Calculated properties

| Formula | Symmetry | Method | Result |
|---|---|---|---|
| LaTa2Ru3 | P4/mmm | PET-OMAD-S (machine-learned potential) | G_VRH 60.02 GPa; VRH-averaged elastic modulus E 161.1 GPa; elastic modulus C11 316.5 GPa; elastic modulus C12 114.3 GPa; elastic modulus C13 93.76 GPa; elastic modulus C33 292.8 GPa |
| Zn2Al3MnS8 | R-3m | PET-OMat-S (machine-learned potential) | G_VRH 45.31 GPa; VRH-averaged elastic modulus E 114.1 GPa; elastic modulus C11 148.9 GPa; elastic modulus C12 49.07 GPa; elastic modulus C13 40.16 GPa; elastic modulus C33 154.6 GPa |
| BaCa3O4 | Pm-3m | SevenNet-0 (machine-learned potential) | G_VRH 52.05 GPa; VRH-averaged elastic modulus E 131.4 GPa; isotropic Poisson ratio (VRH) 0.262; polycrystalline longitudinal sound velocity 6.348 km/s; transverse sound velocity vt of the polycrystalline aggregate 3.606 km/s; ΘD (elastic) 467.2 K |
| Mg2CoSn | P63/mmc | SevenNet-0 (machine-learned potential) | G_VRH 31.68 GPa; VRH-averaged elastic modulus E 85.03 GPa; elastic modulus C11 128.0 GPa; elastic modulus C12 89.62 GPa; elastic modulus C13 52.00 GPa; elastic modulus C33 164.1 GPa |
| Fe2Rh6B | Fm-3m | PET-OMat-S (machine-learned potential) | G_VRH 79.38 GPa; VRH-averaged elastic modulus E 214.9 GPa; elastic modulus C11 341.7 GPa; elastic modulus C12 196.5 GPa; elastic modulus C44 84.24 GPa; isotropic Poisson ratio (VRH) 0.354 |
| SrMgAg5 | I-4m2 | MACE-MPA-0 (machine-learned potential) | G_VRH 21.84 GPa; VRH-averaged elastic modulus E 57.51 GPa; elastic modulus C11 83.56 GPa; elastic modulus C12 46.50 GPa; elastic modulus C13 28.28 GPa; elastic modulus C33 97.29 GPa |
| TlIn3Sc4O8 | Pm | SevenNet-l3i5+D3(BJ) (machine-learned potential) | G_VRH 16.18 GPa; VRH-averaged elastic modulus E 43.16 GPa; maximum phonon frequency at Γ (simulation cell) 640.2 1/cm; TlScO2–InScO2 mixing energy (Ima2 endmembers as reference) 0.004 meV atom⁻¹; isotropic Poisson ratio (VRH) 0.334; polycrystalline longitudinal sound velocity 3.549 km/s |
| LaU3As4 | Pm-3m | SevenNet-0 (machine-learned potential) | G_VRH 30.49 GPa; VRH-averaged elastic modulus E 81.01 GPa; maximum phonon frequency at Γ (simulation cell) 183.1 1/cm; UAs–LaAs mixing energy (Fm-3m endmembers as reference) 43.21 meV atom⁻¹; isotropic Poisson ratio (VRH) 0.329 |